Simulation summary

* Gd<sub>2</sub>GeBr<sub>2</sub> in P-3m1: r2SCAN+rVV10 mean atomic volume 29.5 Å³ per atom
* Ti3MoNi in Cmcm: r2SCAN mean atomic volume 14.9 Å³ per atom
* In<sub>2</sub>Ga<sub>3</sub>P<sub>3</sub>S<sub>3</sub> in Pmm2: r2SCAN mean atomic volume 23.2 Å³ per atom
* Mg<sub>3</sub>CdSe<sub>4</sub> in I-42m: r2SCAN+rVV10 mean atomic volume 26.5 Å³ per atom